## 4H-SiC (space group P63mc), interstitial C next to interstitial N, 4H polytype, charge -1, C1 symmetry, local vibrational mode: the 4th highest of 7
r2SCAN results
remark: may lie within the host's longitudinal optical band
squared amplitude of the normalized mass-weighted eigenvector on a C atom close to the defect: 0.40
fraction of the mode's kinetic energy localized on the defect's C atom: 0.16
modal kinetic energy fraction (one C at 1.51 Å from the defect C): 0.09
fraction of the mode's kinetic energy on a Si atom 1.71 Å from the defect's N atom: 0.08
fraction of the mode's kinetic energy on a C atom 1.45 Å from the defect's N atom: 0.02

## monoclinic HfO2 (space group P21/c), Sc on Hf's site next to interstitial H, charge 0, C1 symmetry, local vibrational mode: the 2nd highest of 3, a bend or wag of H across its bond to O
r2SCAN results
fraction of the mode's kinetic energy localized on the defect's H atom: 0.89
fraction of the mode's kinetic energy on one O atom 0.98 Å from the defect H atom: 0.05